Within DFT (PBEsol), one Cu ad-atom on Cu(111) covered by 1.0 ML of pseudomorphic Ru (remark: the same calculation in r2SCAN+rVV10 missed its lab check on metal adatoms; the added element's arrangement is assumed; one such structure, met by chance) is found to have an atomic adsorption energy with respect to the isolated atom, once incorporated into or reconstructing the surface of -4.529 eV.
a single adatom of Mo on the Rh(111) substrate capped with one pseudomorphic Cu layer was studied in DFT (PBEsol) (remark: the same calculation in r2SCAN+rVV10 missed its lab check on metal adatoms; the added element's arrangement is assumed; one such structure, met by chance), where its atomic adsorption energy with respect to the isolated atom, once incorporated into or reconstructing the surface equals -5.800 eV.
Ir/Ir(111), single adatom at an A-type step with alternating Ir and Mn edge atoms was studied in DFT (PBEsol) (remark: the same calculation in r2SCAN+rVV10 missed its lab check on metal adatoms; the added element's arrangement is assumed; one such structure, met by chance), where its atomic adsorption energy with respect to the isolated atom, once incorporated into or reconstructing the surface equals -8.559 eV.
Within rev-vdW-DF2, an individual molybdenum atom on otherwise adsorbate-free W2N(001) with a tetragonal β-Mo2N-type lattice (remark: the same calculation in r2SCAN+rVV10 missed its lab check on metal adatoms; the surface is metastable, as it has a lower form; one such structure, met by chance) is found to have an atomic adsorption energy with respect to the isolated atom, once incorporated into or reconstructing the surface of -6.273 eV.
a single Mo adatom on W(110) with Pb in a quarter of its top layer was studied in r2SCAN+rVV10 (remark: this method missed its lab check on metal adatoms; the added element's arrangement is assumed; one such structure, met by chance), where its atomic adsorption energy with respect to the isolated atom, once incorporated into or reconstructing the surface equals -7.067 eV.
a single Co adatom at an A step (with a square microfacet) of Al(111) was studied in r2SCAN+rVV10 (remark: this method missed its lab check on metal adatoms; one such structure, met by chance), where its atomic adsorption energy with respect to the isolated atom, once incorporated into or reconstructing the surface equals -5.055 eV.
a single Mo adatom on Si(111), with one F on each top Si atom was studied in r2SCAN+rVV10 (remark: this method missed its lab check on metal adatoms; functionals disagree on its spin; an idealized termination; one such structure, met by chance), where its atomic adsorption energy with respect to the isolated atom, once incorporated into or reconstructing the surface equals -3.711 eV.
Within RPBE, a single Mo adatom on Co(0001) with Sn in a quarter of its top layer (remark: the same calculation in r2SCAN+rVV10 missed its lab check on metal adatoms; the added element's arrangement is assumed; one such structure, met by chance) is found to have an atomic adsorption energy with respect to the isolated atom, once incorporated into or reconstructing the surface of -4.642 eV.
a single W adatom on one layer of pseudomorphic Pd on Mo(110) was studied in r2SCAN+rVV10 (remark: this method missed its lab check on metal adatoms; the added element's arrangement is assumed; one such structure, met by chance), where its atomic adsorption energy with respect to the isolated atom, once incorporated into or reconstructing the surface equals -6.634 eV.
a W adatom on Au(111) was studied in r2SCAN+rVV10 (remark: this method missed its lab check on metal adatoms; one such structure, met by chance), where its atomic adsorption energy with respect to the isolated atom, once incorporated into or reconstructing the surface equals -4.748 eV.